First-principles data

crystal & space group & functional & remark & top zone-centre optical mode [cm⁻¹] \\
\hline
ordered Sn$_{0.1}$Ge$_{0.3}$Si$_{0.6}$ & Imm2, no. 44 & PET-OMAD-S (machine-learned potential) & without LO-TO splitting & 475 \\
Ga$_{2}$Al$_{3}$P$_{2}$Bi$_{3}$ & R3m, no. 160 & PET-MAD-S 1.6 (machine-learned potential) & without LO-TO splitting & 368 \\